Calculated properties

DFT-PBEsol gives Li2TaNbO6 [R3] a mass per unit volume of 6.065 g/cm3, a mean nearest-neighbour (NN) spacing of 1.928 angstrom, a lattice parameter a of 5.136 angstrom, a cell length c of 13.79 angstrom, a mean nearest-neighbour (NN) distance of tantalum for a coordination number of 6 of 1.993 angstrom and a mean nearest-neighbour (NN) distance of niobium for a coordination number of 6 of 1.993 angstrom. HSEsol gives an isolated sheet of Sn3GeSe8 [P-3m1] (1-layer slab) a CBM depth below vacuum of 5.4 eV. HSE06@PBE predicts that the (100) surface of Cd3SeS2 [Imm2] (8.4 Å film) has an ionization potential (IP) of 6.5 eV. DFT-PBEsol predicts that Ga2AlPAs2 [I-4m2] (remark: doubtful) has a one-third of the trace of the high-frequency dielectric tensor of 11.37 and a directionally averaged long-wavelength refractive index of 3.372.